Calculated properties

Task: estimate the harmonic transition-state theory on optB88-vdW//rev-vdW-DF2 result for dissociation of adsorbed H2 into 2 adsorbed H on Ru(10-15) precovered with 1.8 2,4-dimethylpentadienyl per nm² (1.69 nm² cell, dmpd: 2,4-dimethylpentadienyl) (remark: the same calculation in rev-vdW-DF2 missed its lab check on clean surfaces' barriers).
Answer: log10(k_rev/s⁻¹) at 300 °C, per site at unit coverages 5.9

Q: What does harmonic transition-state theory on optB88-vdW//rev-vdW-DF2 give for the reaction HCOOH* → COOH* + H* on Rh(211) precovered with 5.6 Cl per nm² (1.07 nm² cell) (remark: the same calculation in rev-vdW-DF2 missed its lab check on clean surfaces' barriers; the layer rearranges into a higher form than its reference, and a lower one may exist; the barrier may be too high, as the path starts above the reactants' lowest state)?
A: The log10(k_rev/s⁻¹) at 300 °C, per site at unit coverages is 6.3.